SiOCH, modeled as methylated amorphous SiO2 with 2.8 Si-CH3 and 1.4 OH per nm², bis(ethylcyclopentadienyl)ruthenium adsorbed on a full inhibitor layer of acetic acid (bound by AcOH + OH* → C2H3O2* + H2O; 0.7 per nm²), A = 1.45 nm² per cell by transition-state theory on r2SCAN+rVV10 (remark: not checked against measurements; one patch of a glass that a learned potential made; the slab may have a lower form; with estimated vibrations) -> Arrhenius activation energy of molecular desorption at 250 °C 0.58 eV, log10 A (s⁻¹), molecular desorption, 250 °C 18.2, log10 of the first-order rate constant for molecular desorption in s⁻¹ at 150 °C 11.4, log10 of the first-order rate constant for molecular desorption in s⁻¹ at 250 °C 12.7